Simulation summary

Task: estimate the PBEsol on HSE06 geometries result for a chromium dopant on an indium site (Cr_In) in bixbyite In2O3 (charge +2, spin 1/2, on the In site with 6 O at a mean 2.19 Å, about C2 symmetry, nucleus: In with 6 O at 2.10 to 2.47 Å, 3.46 Å from the atom with the most spin, mean of 2 alike).
Answer: ¹¹⁵In nuclear quadrupole coupling constant -105 MHz and N↑ − N↓ in the atom's Voronoi cell 0.001 electrons